Calculated properties

| Compound | Symmetry | System | Method | Remark | Result |
|---|---|---|---|---|---|
| CdZn5Te6 | P-4m2 | Li substituting for Zn (site 3 of 3), 1 in 10 | DFT (PBEsol) | - | substitution energy 0.00 eV |
| stannite Cu2HgSiTe4 | I-42m | Bi substituting for Cu, 1 in 8 | DFT (LDA) | doubtful: it includes the strain energy of another functional's geometry | substitution energy 2.47 eV |
| LaY2In | I-4m2 | - | r2SCAN+SOC | - | density of states within about 0.2 eV of the Fermi level 1.214 states/eV per atom; mean Fermi velocity 2.542 10⁵ m/s |
| Y2Ge3N4O3 | - | (100) film, about 8 Å thick (on the ordered crystal's own axes), with Sb for the outermost N | DFT (PBEsol) | - | electron affinity 3.96 eV |
| KYO2 | P63/mmc | (11-20) surface, 5.1 Å film | TM | - | electron affinity 1.42 eV |
| Ge5Mo3Si | C2 | - | hybrid DFT (HSE06) | - | median energy of the optical transitions 2.814 eV |
| (100)-oriented KO5RuSr2 surface | Immm | d_slab = 7.7 Å | DFT (r2SCAN) | not the ground state | calculated band gap 0.87 eV |
| Au2InSn2Sb | R3m | neutral Sb vacancy, 24-atom cell | MS-B86bl | - | density of states within about 0.4 eV of the Fermi level 0.412 states/eV per atom |
| Y4Ge2N | I4/mmm | - | hybrid DFT (HSE06) | doubtful: it includes the strain energy of another functional's geometry | formation energy -1.13 eV/atom |
| Mg3Zn5S5Te3 | P3m1 | Ga substituting for Zn (site 5 of 5), 1 in 15 | hybrid DFT (HSE06) | doubtful: the cell isn't fully relaxed | calculated widest gap near the Fermi level 0.930 eV; calculated gap between filled and empty levels 0.181 eV; net spin moment of the cell 1 μB; largest spin moment on one atom 0.224 μB |
| Ta2NbWRu2 | Cmmm | neutral Nb-on-Ru antisite, 24-atom cell, from the pure elements | rMS-RPBEl | doubtful: it includes the strain energy of another functional's geometry | formation energy -0.01 eV |
| CdGa2GeN4 | I-42m | - | DFT (PBEsol) | - | calculated band gap 1.23 eV |